* Cu2AgAu (Fm-3m): r2SCAN interband part of Im ε(ω) at a photon energy of 3 eV 5.5, interband part of Im ε(ω) at a photon energy of 5 eV 3.8
* RuSb2Zr6 (P-62m): r2SCAN interband part of Im ε(ω) at a photon energy of 3 eV 14, interband part of Im ε(ω) at a photon energy of 5 eV 11
* Au3Ba2In4Pd (P-4m2): r2SCAN interband part of Im ε(ω) at a photon energy of 0.5 eV 73, interband part of Im ε(ω) at a photon energy of 0.75 eV 45, interband part of Im ε(ω) at a photon energy of 1 eV 35, interband part of Im ε(ω) at a photon energy of 1.25 eV 30, interband part of Im ε(ω) at a photon energy of 1.5 eV 25, interband part of Im ε(ω) at a photon energy of 2 eV 14
* La3SiTe2 (Immm): r2SCAN+rVV10 interband part of Im ε(ω) at a photon energy of 3 eV 7.6, interband part of Im ε(ω) at a photon energy of 5 eV 9.9
* In4IrPtSr2 (Amm2): r2SCAN interband part of Im ε(ω) at a photon energy of 3 eV 12, interband part of Im ε(ω) at a photon energy of 5 eV 4.8
* PdTlY (P-62m): r2SCAN interband part of Im ε(ω) at a photon energy of 3 eV 15, interband part of Im ε(ω) at a photon energy of 5 eV 6.3
* MnNbRuTa (P4mm): r2SCAN interband part of Im ε(ω) at a photon energy of 0.5 eV 81, interband part of Im ε(ω) at a photon energy of 0.75 eV 61, interband part of Im ε(ω) at a photon energy of 1 eV 32, interband part of Im ε(ω) at a photon energy of 1.25 eV 22, interband part of Im ε(ω) at a photon energy of 1.5 eV 24, interband part of Im ε(ω) at a photon energy of 2 eV 27
* Ga2La2Rh3 (Cmcm): r2SCAN interband part of Im ε(ω) at a photon energy of 3 eV 17, interband part of Im ε(ω) at a photon energy of 5 eV 8.1
* La6RuZn5 (Immm): r2SCAN interband part of Im ε(ω) at a photon energy of 3 eV 11, interband part of Im ε(ω) at a photon energy of 5 eV 7.0
* MoNb6Sn (Pm-3): r2SCAN interband part of Im ε(ω) at a photon energy of 0.5 eV 100, interband part of Im ε(ω) at a photon energy of 0.75 eV 86, interband part of Im ε(ω) at a photon energy of 1 eV 79, interband part of Im ε(ω) at a photon energy of 1.25 eV 61, interband part of Im ε(ω) at a photon energy of 1.5 eV 45, interband part of Im ε(ω) at a photon energy of 2 eV 29
* Si2V3W3 (R32): r2SCAN interband part of Im ε(ω) at a photon energy of 3 eV 25, interband part of Im ε(ω) at a photon energy of 5 eV 11
* Al2Cu2IrPdTi2 (P-4m2): r2SCAN interband part of Im ε(ω) at a photon energy of 0.5 eV 11, interband part of Im ε(ω) at a photon energy of 0.75 eV 7.2, interband part of Im ε(ω) at a photon energy of 1 eV 39, interband part of Im ε(ω) at a photon energy of 1.25 eV 29, interband part of Im ε(ω) at a photon energy of 1.5 eV 26, interband part of Im ε(ω) at a photon energy of 2 eV 20
* La2PbSb (Cmcm): r2SCAN+rVV10 interband part of Im ε(ω) at a photon energy of 3 eV 13, interband part of Im ε(ω) at a photon energy of 5 eV 9.1
* BiGe2Rh5Y2 (P4/mbm): r2SCAN interband part of Im ε(ω) at a photon energy of 3 eV 12, interband part of Im ε(ω) at a photon energy of 5 eV 9.3
* Ti6Be23 (Fm-3m): r2SCAN interband part of Im ε(ω) at a photon energy of 3 eV 14, interband part of Im ε(ω) at a photon energy of 5 eV 7.1
* Al3Au2Ba3 (Cmcm): r2SCAN interband part of Im ε(ω) at a photon energy of 0.5 eV 60, interband part of Im ε(ω) at a photon energy of 0.75 eV 40, interband part of Im ε(ω) at a photon energy of 1 eV 28, interband part of Im ε(ω) at a photon energy of 1.25 eV 19, interband part of Im ε(ω) at a photon energy of 1.5 eV 14, interband part of Im ε(ω) at a photon energy of 2 eV 10
* L12 GeNi3: r2SCAN interband part of Im ε(ω) at a photon energy of 3 eV 9.0, interband part of Im ε(ω) at a photon energy of 5 eV 7.7
* Ag2AlGaSr (P4/nmm): r2SCAN interband part of Im ε(ω) at a photon energy of 0.5 eV 80, interband part of Im ε(ω) at a photon energy of 0.75 eV 51, interband part of Im ε(ω) at a photon energy of 1 eV 34, interband part of Im ε(ω) at a photon energy of 1.25 eV 29, interband part of Im ε(ω) at a photon energy of 1.5 eV 19, interband part of Im ε(ω) at a photon energy of 2 eV 10
* Al8Fe4Ti (I4/mmm): r2SCAN interband part of Im ε(ω) at a photon energy of 0.5 eV 72, interband part of Im ε(ω) at a photon energy of 0.75 eV 43, interband part of Im ε(ω) at a photon energy of 1 eV 30, interband part of Im ε(ω) at a photon energy of 1.25 eV 27, interband part of Im ε(ω) at a photon energy of 1.5 eV 22, interband part of Im ε(ω) at a photon energy of 2 eV 15
* Ca8Cu2Ni (C2/m): r2SCAN+rVV10 interband part of Im ε(ω) at a photon energy of 3 eV 3.1, interband part of Im ε(ω) at a photon energy of 5 eV 2.2
* AlAu6Zn5 (C2/m): r2SCAN interband part of Im ε(ω) at a photon energy of 0.5 eV 52, interband part of Im ε(ω) at a photon energy of 0.75 eV 25, interband part of Im ε(ω) at a photon energy of 1 eV 17, interband part of Im ε(ω) at a photon energy of 1.25 eV 11, interband part of Im ε(ω) at a photon energy of 1.5 eV 11, interband part of Im ε(ω) at a photon energy of 2 eV 19
* AgTi2V (P4/mmm): r2SCAN interband part of Im ε(ω) at a photon energy of 0.5 eV 71, interband part of Im ε(ω) at a photon energy of 0.75 eV 42, interband part of Im ε(ω) at a photon energy of 1 eV 32, interband part of Im ε(ω) at a photon energy of 1.25 eV 29, interband part of Im ε(ω) at a photon energy of 1.5 eV 27, interband part of Im ε(ω) at a photon energy of 2 eV 23
* AlSc2Si (Amm2): r2SCAN interband part of Im ε(ω) at a photon energy of 0.5 eV 48, interband part of Im ε(ω) at a photon energy of 0.75 eV 29, interband part of Im ε(ω) at a photon energy of 1 eV 16, interband part of Im ε(ω) at a photon energy of 1.25 eV 14, interband part of Im ε(ω) at a photon energy of 1.5 eV 14, interband part of Im ε(ω) at a photon energy of 2 eV 15
* Cu3O12Pd4Sr (Im-3): r2SCAN+U interband part of Im ε(ω) at a photon energy of 3 eV 11, interband part of Im ε(ω) at a photon energy of 5 eV 5.6
* GeNi2Sr (P63/mmc): r2SCAN interband part of Im ε(ω) at a photon energy of 3 eV 6.1, interband part of Im ε(ω) at a photon energy of 5 eV 4.7
* Ca2InN (R-3m): r2SCAN interband part of Im ε(ω) at a photon energy of 0.5 eV 48, interband part of Im ε(ω) at a photon energy of 0.75 eV 14, interband part of Im ε(ω) at a photon energy of 1 eV 11, interband part of Im ε(ω) at a photon energy of 1.25 eV 10, interband part of Im ε(ω) at a photon energy of 1.5 eV 8.7, interband part of Im ε(ω) at a photon energy of 2 eV 3.5
* Pd2AuGa8 (C2/m): r2SCAN interband part of Im ε(ω) at a photon energy of 0.5 eV 67, interband part of Im ε(ω) at a photon energy of 0.75 eV 59, interband part of Im ε(ω) at a photon energy of 1 eV 57, interband part of Im ε(ω) at a photon energy of 1.25 eV 58, interband part of Im ε(ω) at a photon energy of 1.5 eV 49, interband part of Im ε(ω) at a photon energy of 2 eV 37
* Ca2RhIn3 (P63/mmc): r2SCAN interband part of Im ε(ω) at a photon energy of 0.5 eV 51, interband part of Im ε(ω) at a photon energy of 0.75 eV 30, interband part of Im ε(ω) at a photon energy of 1 eV 26, interband part of Im ε(ω) at a photon energy of 1.25 eV 21, interband part of Im ε(ω) at a photon energy of 1.5 eV 26, interband part of Im ε(ω) at a photon energy of 2 eV 20
* Ca3Mg7Pd4 (C2/m): r2SCAN interband part of Im ε(ω) at a photon energy of 0.5 eV 116, interband part of Im ε(ω) at a photon energy of 0.75 eV 60, interband part of Im ε(ω) at a photon energy of 1 eV 42, interband part of Im ε(ω) at a photon energy of 1.25 eV 26, interband part of Im ε(ω) at a photon energy of 1.5 eV 16, interband part of Im ε(ω) at a photon energy of 2 eV 7.7
* Co2Mn (P-3m1): r2SCAN interband part of Im ε(ω) at a photon energy of 3 eV 14, interband part of Im ε(ω) at a photon energy of 5 eV 7.6
* Ca3MgZn3 (C2/m): r2SCAN interband part of Im ε(ω) at a photon energy of 0.5 eV 110, interband part of Im ε(ω) at a photon energy of 0.75 eV 50, interband part of Im ε(ω) at a photon energy of 1 eV 29, interband part of Im ε(ω) at a photon energy of 1.25 eV 21, interband part of Im ε(ω) at a photon energy of 1.5 eV 13, interband part of Im ε(ω) at a photon energy of 2 eV 7.2
* AuSrZn (Pnma): r2SCAN interband part of Im ε(ω) at a photon energy of 0.5 eV 67, interband part of Im ε(ω) at a photon energy of 0.75 eV 42, interband part of Im ε(ω) at a photon energy of 1 eV 22, interband part of Im ε(ω) at a photon energy of 1.25 eV 14, interband part of Im ε(ω) at a photon energy of 1.5 eV 13, interband part of Im ε(ω) at a photon energy of 2 eV 14